DFT results

Crystal	Symmetry	Functional	Remark	Magnetic moment [μ_B/atom]
NaSbTe$_{2}$	R-3m	r2SCAN meta-GGA	-	0.00
La$_{2}$Ti$_{2}$SiO$_{9}$	P2$_{1}$/c	r2SCAN meta-GGA	-	0.00
FeNi$_{2}$B	Pnma	r2SCAN meta-GGA	-	0.82
Na$_{2}$Ca$_{2}$(CO$_{3}$)$_{3}$	Amm2	r2SCAN+rVV10	-	0.00
Pb$_{15}$ZnZr$_{16}$O$_{48}$	Imm2	HSE06 hybrid DFT	-	0.00
In$_{12}$V$_{3}$ReO$_{28}$	Imm2	r2SCANh	the magnetic order is undecided	0.05
Cd2CoBr6	P-31m	r2SCAN+rVV10	-	0.00
MnZr$_{8}$Ge$_{7}$O$_{32}$	C2	HSE06 hybrid DFT	the magnetic order is undecided	0.06
Ra$_{5}$Si$_{2}$N$_{6}$	P2$_{1}$2$_{1}$2$_{1}$	r2SCAN meta-GGA	-	0.00
Fe$_{6}$SnSi	P4/mmm	r2SCAN meta-GGA	-	1.89
platinum disulfide	R-3m	HSE06+D3	-	0.00
Fe(SeO$_{3}$)F	P2$_{1}$/c	r2SCAN+U	-	0.00
LuAP perovskite	-	r2SCAN meta-GGA	-	0.00
Mg7ZnNi16O32	I-42m	r2SCAN+U	-	0.29
TiNb$_{4}$In	Cmmm	GGA-PBEsol	-	0.00
Sr$_{4}$Ni$_{3}$O$_{9}$	P321	r2SCAN+U	the magnetic order is undecided	0.04
Ba$_{24}$Ge$_{7}$O$_{36}$(NO$_{4}$)	I-4m2	r2SCAN meta-GGA	the magnetic order is undecided	0.01
Y$_{6}$In$_{3}$O	Cmc2$_{1}$	r2SCAN meta-GGA	-	0.00
CsErZnO$_{3}$	Cmcm	r2SCAN meta-GGA	4f moments left out	0.00
orthorhombic CuGeO3	Pmma	r2SCAN+rVV10	-	0.00
Ge$_{2}$BAs	I-42d	r2SCAN meta-GGA	-	0.00
TaSb3O7	C2221	HSE06 hybrid DFT	-	0.00
Cs16IF15	Fm-3m	HSEsol	-	0.00
Er$_{2}$CuGe$_{6}$	Amm2	r2SCAN meta-GGA	4f moments left out	0.00